Computed values

Within LDA, CdMnAsCl in P-6m2 (remark: doubtful) is found to have a near-Fermi-level density of states (DOS, window half-width ≈ 0.2 eV) of 0.111 states/eV per atom and a spin polarization around the Fermi energy of -12.17 %.
ZrTi6N7 in C2/m (+1.6% (001) biaxial strain, out-of-plane dimension fixed) was studied in PET-OMAD-S (machine-learned potential), where its elastic strain energy equals 8.797 meV/atom and its mean biaxial stress (tension positive) equals 8.781 GPa.